HfZrTiMnAl3 (space group P3m1) by PBEsol -> E_mix (ref. Hf₂TiMnAl₃ and Zr₂TiMnAl₃, both P6mm) 0.525 meV per atom, polycrystalline Poisson's ratio ν (Hill average) 0.210, longitudinal sound velocity v_l (polycrystalline) 5.672 km s⁻¹, transverse wave speed c_T in a polycrystalline solid 3.436 km s⁻¹, θ_D from elastic constants 444.1 K